Simulation summary

Compound, Symmetry, Case, Functional, Remark, Result
Cu2AlBSe4, I-4, "Ge substituting for B, 1 in 4", GAM, -, substitution energy E_sub -0.01 eV
Cu2HfS2Se, C2/m, "(001) slab, 19.9 Å thick", TM, -, calculated minimum direct band gap 0.724 eV
MnTe4Zn3, P-42m, -, LDA, -, largest atomic spin magnetic moment 4.553 μB
Chevrel-phase Mo6Se8Y, -, -, GFN1-xTB (tight binding), -, N(E) within ~0.4 eV of EF 0.877 states/eV per atom
NiRu4V3, I4/mmm, "(100) slab, 6.3 Å thick", HSE06, -, WF 4.85 eV
fluorite-type platinum dialuminide, -, -, r²SCAN+SOC, -, N(E) within ~0.2 eV of EF 0.380 states/eV per atom; average band velocity magnitude at EF 9.793 10⁵ m/s
AlCuPdZn, -, "thin film exposing the (110) face, thickness of about 11 Å, with substitution of the outermost Al by Ga", PBEsol, -, calculated energy gap 0.00 eV
GaLa3MnS7, P6_3, -, PBEsol, not the ground state, B0 62 GPa
Pb7S2Se2Te3, C2/m, "neutral antisite Te on the Se sublattice (Te_Se), cell size N_atoms = 42", r²SCANh, -, calculated largest eigenvalue gap in the neighborhood of the Fermi level 1.103 eV; calculated highest occupied to lowest unoccupied eigenvalue gap 1.103 eV
Br5Cs3Fe, I4/mcm, "Bi at the Fe position (Bi_Fe), 1 out of 4", r2SCAN, -, a-axis lattice constant 9.628 Å; length of lattice vector c 16.24 Å; mean dopant-site bond length (CN = 4) 2.853 Å; relative change in mean atomic volume 5.364 %
ordered Mg2Hf0.5Zr0.5FeRh4, I4/mmm, -, SevenNet-l3i5 (machine-learned potential), -, enthalpy of formation -0.58 eV/atom
CoGeU, Pnma, "(010) slab, 8.7 Å thick", r2SCAN, doubtful, net magnetization 0.49 μ_B/atom
IrLaO7Y2, Cmcm, -, AM05, -, net magnetization 0.18 μ_B/atom
Ag2AlTi3, P4/mmm, -, HSEsol, -, spin polarization ratio near the Fermi energy 9.23 %; largest atomic spin magnetic moment 0.993 μB
Ag2S3Si, Cc, "Pt at the Ag position (Pt_Ag) (site 1 of 2), 1 out of 12", GW (G0W0@r²SCAN), doubtful, calculated largest eigenvalue gap in the neighborhood of the Fermi level 1.140 eV; calculated highest occupied to lowest unoccupied eigenvalue gap 1.140 eV
H-type lanthanum disilicate, P-1, "Lu at the La position (Lu_La) (site 1 of 4), 1 out of 8", r2SCAN, -, substitution energy E_sub 0.85 eV
CdSbO2Cl, P21/m, "(010) surface, 10.0 Å film", PBEsol, -, surface energy γ 0.53 J/m^2
ordered Hf0.5Zr0.5S1.25Se0.75, P3m1, "P at the S position (P_S) (site 5 of 5), 1 out of 15", HISS, -, calculated highest occupied to lowest unoccupied eigenvalue gap 0.685 eV
S2SnTe2Zr, P-3m1, "neutral missing Te atom (V_Te), supercell size: 24 atoms, reference: pure elements", r²SCAN+D3(BJ), -, energy of formation 0.47 eV
ReS4Zr, -, ultrathin sheet, HSE06, -, VBM depth below vacuum 6.06 eV
barium hexafluorostannate, Fm-3m, "neutral missing Ba atom (V_Ba), cell size N_atoms = 32", AM05, -, net μ_spin per cell 2 μB; largest atomic spin magnetic moment 0.242 μB
Co2Pt, Pnma, "(100) slab, 5.1 Å thick", HSE06, "doubtful: the cells may be in different spin or electronic states, so their differences needn't come from the stated change", WF 4.54 eV
Ga4V2Zr, I4/mmm, "Ta at the Zr position (Ta_Zr), 1 out of 4", r2SCAN, -, substitution energy E_sub 1.59 eV
Mo2CSi, P-6m2, "Nb substituting for Mo, 1 in 18", HSEsol, -, N(E) within ~0.4 eV of EF 0.361 states/eV per atom
barium thioaluminate, P4/nbm, -, SevenNet-l3i5+D3(BJ) (machine-learned potential), -, enthalpy of formation -1.60 eV/atom
ordered Sn0.5Si0.5Ge2C, Pm, -, PBEsol, -, calculated energy gap 0.00 eV
Hf2ZrS4Se2, Cm, "sheet, 2 layers", r²SCAN+D3(BJ), doubtful, VBM depth below vacuum 6.24 eV
AcLaS4, Cm, "(010) slab, 10.3 Å thick", PBEsol, -, VBM depth below vacuum 4.77 eV
ordered Mg0.6Zn0.4, Immm, "(100) slab, 4.4 Å thick", r2SCAN, -, average nearest-neighbor distance 2.744 Å; film thickness t from the outermost nuclear positions 2.442 Å; shortest interatomic distance 2.664 Å
Fe4Hf5Mo, P4/mmm, "(110) slab, 4.4 Å thick", r2SCAN, -, WF 3.97 eV
CSSc4Se2, I-4m2, -, r2SCAN, -, enthalpy of formation -1.64 eV/atom
ordered W0.5Mo0.5Te2, P-6m2, "Br at the Te position (Br_Te) (next to 3 Mo), 1 out of 16", rev-vdW-DF2, -, substitution energy E_sub 0.15 eV